Simulation summary

| Crystal | Symmetry | Case | Theory | Remark | net spin moment [Bohr magnetons per atom] |
|---|---|---|---|---|---|
| Ag2FeSnS4 | Fmm2 | - | AM05+U | - | 0.0 |
| NiGe2 | Fm-3m | lattice fixed to that of NiSi2 | r2SCAN | - | 0.0 |
| NaAlVO4 | I-4 | - | LDA | - | 0.1 |
| orthorhombic CuGeO3 | Pmma | +0.5% (001) biaxial strain | rVV10 | not the ground state | 0.2 |
| MoGeO2 | C2/m | on the lattice of MoSnO2 | MS0 | - | 0.0 |
| ZrNb2MoS8 | P3m1 | - | optPBE-vdW | - | 0.0 |
| Sr2ZrFeO6 | Fm-3m | - | r²SCAN+rVV10 | doubtful: the run may have ended in a false, metastable or unconverged electronic or spin state | 0.2 |
| RuCuBi2O6 | R3 | - | HISS | not the ground state | 0.3 |
| InNiF6 | R-3 | uniaxially strained by +1.5% along [0001] | r²SCAN+rVV10 | - | 0.4 |
| Sc6Co4NiPd | I4/mmm | - | HSE06 | - | 0.1 |
| MnAu5 | P-62m | under +4.5% shear between [0001] and [1-100] | r2SCAN | - | 0.8 |
| Ti2NiGa | P4/mmm | lattice fixed to that of Sc2NiGa | PBEsol+SOC | - | 0.3 |